Computed values

crystal, symmetry, case, method, remark, result
the gas-phase dissociation YH(OEt)2 → Y(OEt)2 + H, -, -, B2GP-PLYP-D3(BJ)//ωB97X-D3(BJ), not checked against measurements, D_0 2.79 eV
amorphous SiBCN with 8% H (modelled as Si28B24N54C8H10), -, "one CO2 molecule, at one cell's lowest site, centred 2.78 Å from the nearest atom of the undisturbed glass, closest contact O to H 2.21 Å, at rest", r²SCAN+rVV10, "the glass is a bond-switching model; for the intact gas, which may also react with the glass", sum of the net Bader charges of the molecule's atoms -0.05 e; maximum intramolecular bond length d_max 1.171 angstrom; maximum atomic displacement of the glass 0.20 angstrom; energy cost of deforming the glass 0.02 eV
"the aqueous conversion of [In(C2H3N3)(H2O)5]³⁺ (octahedral, singlet, ligand bound by 1 ring N, protonated at ring N) to [In(C2H3N3)(H2O)6]³⁺ (pentagonal bipyramidal, singlet, ligand bound by 1 ring N, protonated at ring N)", -, "balanced by liquid water; ligand, in any protonation state: 1,2,4-triazole", ωB97M-V/SMD//B3LYP-D4 with no outer waters, not checked against measurements, "standard Gibbs energy change (ΔG°, 25 °C) 8.4 kJ/mol"
YNi₂Si₂, "I4/mmm, No. 139", "(111) single crystal, transport along [11̄0], fully diffuse surface scattering (p = 0)", r²SCAN + a Boltzmann size-effect model, not checked against measurements; its bulk resistivity comes from a calculation that missed its lab check, 295 K resistivity of a 5 nm-thick film 31.0 uOhm cm; 295 K resistivity of a 10 nm-thick film 26.0 uOhm cm; 295 K resistivity of a 20 nm-thick film 23.4 uOhm cm
Ge-doped antipolar orthorhombic Pbca Hf₀.₅Zr₀.₅O₂ with 6.25% of the cation sites occupied by Ge, -, "epitaxially strained to the (001) plane of the polar phase at +1% biaxial strain, in its own lowest-energy orientation, single Hf₁₅Zr₁₅Ge₂O₆₄ SQS", DFT-r2SCAN, not checked against measurements, calculated VBM–CBM gap (counting any defect levels) 3.80 eV
Ru, "P6₃/mmc, No. 194", Ge on Ru's site at the coherent twin boundary on (10-12), PBEsol on r²SCAN geometries, not checked against measurements; the reference site may not be converged, "ΔE_seg (smaller-volume site in the fault plane, negative = segregation favored) -0.820 eV"
unsupported (001) nanosheet comprising 12 cationic layers of m-HfO₂ (P21/c), -, clean slab, one-shot HSE06 on r²SCAN+rVV10 orbitals and geometries, this method missed its lab check; the k-mesh can miss a band edge, ionisation energy I from bulk Ev (mean of top and bottom faces) 8.48 eV
lanthanum- and titanium-doped Pca2_1 Hf₀.₅Zr₀.₅O₂ with the two dopants on 6.25% and 3.12% of the cation sites respectively and 1.56% of the O sites vacant for charge compensation, -, "fully relaxed at zero stress, one Zr₁₅Hf₁₄La₂TiO₆₃ special quasirandom structure, uniform switching path that exchanges the polar and spacer layers", DFT-r2SCAN, the same calculation in r2SCAN+rVV10 missed its lab check; real films switch at far lower fields, "theoretical intrinsic coercivity from the steepest slope of the polarization-reversal path, forward 9.3 MV/cm; theoretical intrinsic coercivity from the steepest slope of the polarization-reversal path, backward 9.9 MV/cm"
isolated neutral C–Fe atom pair, -, "lowest-energy electronic solution found, vs. two non-interacting atoms", scalar-relativistic CCSD(T), not checked against measurements, potential energy of interaction with the atoms 1.4 Å apart -2.696 eV
low-density amorphous InGaZnO₄ (5.53 g/cm³), -, "Ga atom (bonded to 4 O; 2.50 Å from the defect) at an O vacancy (charge 0; the missing O was bonded to 1 In and 2 Ga; nearest metals Ga at 1.5 Å, In at 1.7 Å, Ga at 2.5 Å, Zn at 3.3 Å and In at 3.4 Å)", DFT-r2SCAN, not checked against measurements; a learned potential made the glass; with the core hole its sign may differ, "Ga 1s binding energy shift in the initial-state approximation, relative to the Ga mean in the pristine film 0.12 eV; initial-state ΔBE(Ga 1s) vs. the same atom without the defect 0.49 eV"
gas-phase reaction Ni(EtCp)2 → NiH(EtCp) + cyclo[C(CHCH3)CHCHCHCH], -, -, RPBE//ωB97M-V, "the same calculation in ωB97M-V missed its lab check on main-group barriers; the saddle lies below the separated products; a bond opens before this saddle, over an unknown barrier", activation enthalpy at 298 K (one step) 181.1 kJ/mol
face-centred cubic iridium (100) surface carrying one hydrogen adatom per surface cell, -, 118 Å² surface supercell, DFT-r2SCAN, not checked against measurements, k∥-conserving fraction of electron reflection 0.93; electron band-switching probability on reflection 0.16
ferroelectric LiTaO3, R3c, Ru on Li's site, r²SCAN with HSE06 band edges, less sure for a partly filled d or f shell; an unsure finite-size correction; the carriers may be the host's own; a charge may not be stable; the host's gap is unsure, (+5/+4) transition level above the valence band 0.57 eV; (+5/+4) transition level below the conduction band 4.87 eV
reaction WOF₄(g) + e⁻ → WF₄(g) + O⁻(g), -, -, CCSD(T)//ωB97X-D3(BJ), not checked against measurements, "Eth (thermochemical, 0 K) 5.74 eV"
isolated neutral O–Os atom pair, -, "lowest-energy electronic solution found, vs. two non-interacting atoms", scalar-relativistic MP2, "not checked against measurements; lacks spin-orbit coupling, which matters here", potential energy of interaction with the atoms 0.8 Å apart 144.0 eV; potential energy of interaction with the atoms 0.9 Å apart 78.80 eV; potential energy of interaction with the atoms 1 Å apart 41.79 eV; potential energy of interaction with the atoms 1.1 Å apart 20.08 eV; potential energy of interaction with the atoms 1.2 Å apart 7.251 eV; potential energy of interaction with the atoms 1.3 Å apart -0.105 eV
gas-phase reaction Ga(OMe)3 + NH3 → Ga(NH2)(OMe)2 + MeOH, -, -, ωB97M-V//PBE0-D3(BJ), not checked against measurements, "heat of reaction at 298 K (ΔH, negative if exothermic) 12.3 kJ/mol; reaction Gibbs free energy at 298 K and 1 bar 7 kJ/mol; reaction Gibbs free energy at 500 K and 1 bar 1 kJ/mol; reaction Gibbs free energy at 700 K and 1 bar -6 kJ/mol"
F on O's site in amorphous In-Zn oxide (In:Zn = 1:5), -, "at an O site originally bonded to Zn at 1.96 Å, Zn at 1.99 Å, Zn at 2.01 Å, Zn at 2.09 Å, Fermi level at the conduction band minimum, against ½F2 and ½O2", DFT-HSE06, a learned potential made the glass; not checked against measurements; one site in one model, formation energy at charge +1 -1.06 eV
pristine Cu(111), -, "reaction HfCl4 → HfCl3* + Cl* at a full inhibitor layer of pivalic acid (bound by tBuCOOH → C5H9O2* + ½ H2; 3.4 per nm²), 10 Pa gas pressure, 1.48 nm² cell", transition-state theory on r²SCAN+rVV10, "not checked against measurements; from a constrained structure, not a true saddle; the inhibitors move aside, over an unknown barrier; the top may be a constrained point on the way into the layer; with estimated vibrations", "log10 of the site-normalised net rate (s⁻¹) at 150 °C, parallel reactions not considered -7.9; log10 of the site-normalised net rate (s⁻¹) at 250 °C, parallel reactions not considered -6.5; log10 of the site-normalised net rate (s⁻¹) at 350 °C, parallel reactions not considered -5.5"
bcc molybdenum (110) junction with an approximately 7 Å thick melt-quenched MoO₃ film at the interface, -, "lowest-energy structure of 3 small-cell samples, stack written from bottom to top, close-packed directions parallel", RPBE, the same calculation in r2SCAN missed its lab check; a learned potential made the glass; the film has reacted with the leads, rigid W_sep at the weakest rigid cut 1.87 J m⁻²; relaxed work of separation at the weakest rigid cut 0.24 J m⁻²; unrelaxed separation work between the underlying Mo and the MoO₃ 6.27 J m⁻²; rigid W_sep at the MoO₃/upper Mo interface 7.85 J m⁻²
"(2×1) Si(100) with H on every dimer atom, one each", -, "etch step (*Si)2Si(OH)2 + OH(g) → (*Si)Si(OH)3 + *Si• (OH• breaking the Si-Si back bond; once the site has reacted with 1 H2O), surface unit cell of 1.18 nm²", HSE06-D3(BJ)//r²SCAN+rVV10, not checked against measurements; its electronic state is in doubt, energy of the product relative to the separated reactants -2.36 eV
cluster of 6 Al atoms on Ti(0001), -, "lowest-energy structure found, unreacted with the surface", r²SCAN+rVV10, "this method missed its lab check; a larger cell may hold a lower, longer shape; rests on an intact structure that is metastable against reacting with the surface; the slab's magnetism may be an artefact", "cluster binding energy per atom vs. separated adatoms on the surface (positive = bound) 0.42 eV; binding energy of one atom to the rest of the adsorbed cluster, relative to an isolated adatom (positive if bound) 0.58 eV; formation energy per metal atom (reference: bulk metal) -0.34 eV; per-atom atomization energy of the supported cluster, to free atoms and the bare surface 4.08 eV; energy cost of dividing into two surface-bound clusters with 4 and 2 atoms 0.84 eV; energy cost of dividing into two surface-bound clusters with 3 and 3 atoms 0.93 eV"
"Si(001) 2×1 surface, H-terminated away from the reaction site, with one Sb atom immediately beneath the site", -, "reaction Si2H6(g) → SiH3* + SiH3* (dissociative adsorption) at the two atoms of one dimer (bare Si and bare Si), surface cell area 2.36 nm²", rev-vdW-DF2//r²SCAN+rVV10, not checked against measurements, "adsorption energy prior to reaction, negative for binding -0.43 eV; E(product) − E(separated reactants) -1.65 eV"
wurtzite Al0.67Sc0.33N with Zn on 12.5% of the cation sites and compensating vacancies on 4.17% of the N sites, -, "stress-free, one quasi-random Al26Sc16Zn6N46 cell", DFT-PBEsol, -, "static relative permittivity εr normal to c at constant strain 10.68; static dielectric constant parallel to c at constant strain, ε∥^S 15.87"
AlMe2Cl adsorbed on bare GaN(10-10), -, "coverage 1.01 per nm², intact", r²SCAN+rVV10, "not checked against measurements; counts from the monomer, though the vapour can be largely dimers; at best metastable, as a reacted form is lower in r2SCAN+rVV10", "adsorption energy, negative when adsorption is favourable -2.95 eV"